Simulation summary

## hexagonal BiTiSe2(11-20) surface (space group #187), 5.2 Å film
DFT-PBEsol results
workfunction: 4.38 eV

## trigonal Mo2WTaP4(11-20) surface (space group #156), 6.4 Å film
DFT-HSE06 results
workfunction: 4.46 eV

## In5S8 (space group I-4m2), Cd substituting for In (4-fold site), 1 in 10
DFT-PBEsol results
unit cell dimension a: 7.522 Å
cell length c: 10.72 Å
average distance from the impurity site to the 4 nearest atoms: 2.506 Å
relative change in mean atomic volume: -0.016 %

## chalcopyrite copper gallium telluride
rev-vdW-DF2 results
computed largest eigenvalue gap in the neighborhood of the Fermi level: 0.283 eV
computed energy gap between occupied and unoccupied states: 0.283 eV
experiment: band gap = 1.24 eV (chalcopyrite, direct)